MgMn2(BO3)2 (P21212, orthorhombic) by DFT (r2SCAN) => total magnetic moment per atom 0.00 Bohr magnetons per atom